Calculated properties

Compound & Symmetry & Case & Method & Principal ¹⁷O hyperfine value (smallest in size) [MHz] & Principal ¹⁷O hyperfine value (middle in size) [MHz] & Principal ¹⁷O hyperfine value (largest in size) [MHz] & Core-polarization part of the isotropic ¹⁷O hyperfine coupling [MHz] \\
\hline
monoclinic hafnium oxide & - & $\mathrm{Ba_{Hf}}$–$\mathrm{W_{Hf}}$ complex, charge -1, spin 1/2, about C1 symmetry, nucleus: O with 1 W at 2.11 Å and 3 Hf at 2.20 to 2.30 Å, 2.11 Å from the atom with the most spin & HSE06 & 1.20 & 3.08 & -15.5 & 2.97 \\
β-gallium oxide & C2/m & $\mathrm{Fe_{Ga}}$–$\mathrm{Ge_{Ga}}$ complex, charge 0, spin 2, on the Ga site with 4 O at a mean 1.84 Å and the Ga site with 6 O at a mean 2.00 Å, about C1 symmetry, nucleus: O with 2 Ga at 1.79 to 1.90 Å and 1 Fe at 2.06 Å, 2.06 Å from the atom with the most spin & HSE06 & -8.77 & -10.7 & -15.0 & 1.25 \\